BaAu2SiSe4 (space group I222) | r²SCAN+rVV10 | formation energy -0.84 eV/atom
LaNi (space group Cmcm) | r2SCAN | formation energy -0.26 eV/atom [observed: formation enthalpy = -49.6 kJ/mol (CrB type)]
TiMoC2 (space group R-3m) | r²SCAN+rVV10 | formation energy -0.55 eV/atom
NeY3Ni19B10 (space group C2/m), ISPIN = 1 | r2SCAN | formation energy -0.29 eV/atom